First-principles data

compound, system, functional, remark, "log10 of the equilibrium fractional coverage by the intact molecule at 250 °C, ignoring reactions"
amorphous SiO2 with 4.1 OH per nm², "tetrakis(dimethylamido)hafnium adsorbed on a full inhibitor layer of methanesulfonic acid (bound by MeSO3H + OH* → CH3SO3* + H2O; 3.4 per nm²), less one molecule per cell,, 1.45 nm² cell, gas at 10 Pa", transition-state theory on HSE06-D3(BJ)//r2SCAN+rVV10, not checked against measurements; one patch of a glass that a learned potential made; the slab has a lower form; with estimated vibrations, -11.9